Computed values

Rh(acac)(cod) adsorbed on Rh(211) precovered with 4.5 Si per nm², 1.78 nm² cell, acac: acetylacetonate, cod: 1,5-cyclooctadiene by rev-vdW-DF2 => nearest surface Si distance from adsorbate Rh 3.02 Å, nearest surface Rh distance from adsorbate C 2.11 Å, nearest surface Si distance from adsorbate O 1.72 Å, maximum C-C bond length within the adsorbate 1.54 Å, maximum Rh–O bond distance in the adsorbate 2.15 Å, maximum C–O bond distance in the adsorbate 1.46 Å